DFT-HSE06 gives monoclinic In5P2As3 in Cm (pressure: 3 GPa) (remark: without LO-TO splitting) a highest-frequency Γ mode without LO–TO splitting of 342 1/cm.